Calculated properties

AgBa2 [I4/mcm]; PET-OMat-S (machine-learned potential); bulk modulus 13 GPa
BeSe2TeZn2 [P3m1]; rMS-RPBEl; formation energy -0.57 eV per atom
HfMo2P4Ta [Amm2]; r²SCAN+SOC; formation energy -0.89 eV per atom
Ca2Ir3Si [R-3m]; PET-MAD-S 1.6 (machine-learned potential); shear modulus (Hill average) 75.19 GPa; Young's modulus (Hill average) 194.3 GPa; elastic constant C11 265.1 GPa; elastic constant C12 101.2 GPa; elastic constant C13 88.46 GPa; elastic constant C33 317.7 GPa
S2V [P63mc]; rVV10 (remark: not the ground state; doubtful); density of states within about 0.2 eV of the Fermi level 0.800 states/eV per atom
fluorite-type PtSn2; HSE12s+SOC; theoretical band gap 0.00 eV
B2 FeSi, +1% equibiaxial strain in (110); CHGNet 0.3.0 (machine-learned potential); energy relative to the unstrained cell 1.568 meV/atom; mean in-plane stress, positive in tension 2.230 GPa
Al5N2P2Sb [Cm]; HISS; theoretical band gap 0.00 eV
K2NaLiZn2Se4 [C222]; evGW0@PBEsol; theoretical smallest direct gap 2.873 eV
HgS2Sn [P3m1]; GGA-PBEsol; lowest optical phonon at the zone centre (negative if imaginary) 19.18 cm⁻¹
IrMnNiTa [Pmmm]; optB86b-vdW (remark: doubtful: it includes the strain energy of another functional's geometry); formation energy -0.37 eV per atom
Ge2Pb2SeTe3 [R-3m]; r²SCAN; density 7.231 g/cm³; mean distance to the nearest neighbour 3.046 Å; lattice constant a 4.338 Å; lattice constant c 43.18 Å; mean distance from the Ge site to its 6 nearest neighbours 2.955 Å